Calculated properties

| crystal | symmetry | system | functional | remark | result |
|---|---|---|---|---|---|
| wurtzite AlN | P63mc | Ga on Al's site next to S on N's site, charge 0, spin 1/2, about Cs symmetry, nucleus: Ga with 3 N at 1.96 to 1.97 Å, 1 S at 2.36 Å and 1 Al at 2.63 Å, part of the defect and with the most spin | HSE06 | the isotropic part lacks core polarization | isotropic hyperfine parameter a(⁶⁹Ga) 1405 MHz; anisotropic part (A∥ − a<sub>iso</sub>)/2 of the ⁶⁹Ga hyperfine interaction 78.8 MHz |
| IrCl(CO)<sub>3</sub> on the Al-precovered (3.9 atoms nm⁻²), Al/Ir-terminated IrAl(110) surface | - | in-plane cell area 1.02 nm² | rev-vdW-DF2 | this method missed its lab check on clean surfaces; an adsorbed state may be short-lived; it may split as it lands | adsorption energy (negative values indicate binding) -2.91 eV |
| B/La co-doped zinc-blende AlN (4.17% B and 4.17% La, as fractions of cation sites) | - | fully relaxed, single Al<sub>44</sub>B<sub>2</sub>La<sub>2</sub>N<sub>48</sub> SQS | PBEsol | the same calculation in HSE06 missed its lab check | theoretical E<sub>gap</sub> (counting any defect levels) 2.59 eV |
| hydroxylated α-cristobalite SiO<sub>2</sub>(101) (single silanols, 4.9 OH/nm²) | - | band of the O-H stretch of weakly hydrogen-bonded OH bonded to Si (the lower in wavenumber of 2 such; 2 modes per cell) at the reacting site before the step O-H* + HfI4 → O-HfI3* + HI, in-plane cell area of 1.6 nm² | r2SCAN+rVV10 | such values missed their lab check in r2SCAN+rVV10 | intensity-weighted ⟨ν̃_harm⟩ 3697 cm⁻¹; harmonic band position after H → D exchange 2693 cm⁻¹ |